Computed values

bond-order (force field) predicts that Cd6Te5Se (space group #23) (remark: doubtful: it relaxed to a cell whose proportions differ from the given one's by over 8%) has a B0 of 44 GPa.